- Ti₂MoCo intermetallic in No. 123: r²SCAN permittivity at 633 nm (ε1) 4.1, permittivity at 633 nm (ε2) 30
- C₁₈H₁₂N₂O₄ in No. 15: r²SCAN+rVV10 volume 10.0 Å³ per atom
- Sr₂In intermetallic in No. 63: r²SCAN states at the Fermi level per eV per atom of its element (Sr 4d) 0.43, states at the Fermi level per eV per atom of its element (In 5s) 0.031, states at the Fermi level per eV per atom of its element (In 5p) 0.58
- Mg₂FePt₅ intermetallic in No. 55: r²SCAN states at Fermi level with spin-orbit coupling 0.52 per eV per atom, cohesive energy with spin-orbit coupling 4.81 eV/atom
- La2NbN3 in C2/c: r²SCAN nearest neighbours (Nb–N) 1.99 Å, nearest neighbours (La–N) 2.52 Å
- TcCl₂F₅ in No. 2: r²SCAN+rVV10 nearest neighbours (Tc–F) 1.84 Å, nearest neighbours (Cl–Cl) 1.98 Å
- Sr₂Ag₇Al₁₂ intermetallic in No. 174: r²SCAN plasma frequency 3.72 eV, rms Fermi velocity 5.39 ×10⁵ m/s, resistivity times mean free path 20.9 ×10⁻¹⁶ Ω m², lowest plasma frequency 3.05 eV, highest plasma frequency 4.78 eV, resistivity times mean free path along best axis 12.9 ×10⁻¹⁶ Ω m²
- Ca₂Fe₂₂O₃₃ (calcium iron oxide) in No. 1: r²SCAN+U bulk over shear modulus 2.48, longitudinal sound speed 7.35 km/s, transverse sound speed 3.76 km/s, mean sound speed 4.22 km/s, Debye temperature 563 K, minimum lattice thermal conductivity 1.7 W/(m K)
- Sc2CoAu in P4/mmm: r²SCAN shear modulus 53.7 GPa, Young's modulus 139 GPa, Poisson ratio 0.29, density 8.20 g/cm³, hydrostatic bulk modulus 110 GPa, universal anisotropy index 0.01
- Ta2WMo6 in C2/m: r²SCAN permittivity at 633 nm (ε1) -1.3, permittivity at 633 nm (ε2) 29
- C₁₂H₁₉BO₄ in No. 2: r²SCAN+rVV10 shifted to the HSE06 gap onset of direct absorption at 1 per μm 4.52 eV, calculated onset above band gap 0.04 eV, onset of direct absorption at 10 per μm 4.63 eV, direct absorption at 589 nm 0.00 per μm, efficiency of an ideal solar cell 0.5 μm thick by direct absorption 0.0 %
- LaPd₂GeP in No. 107: r²SCAN colour CIELAB (L*) 74, colour CIELAB (a*) -3, colour CIELAB (b*) 4, colour CIELAB (C*) 5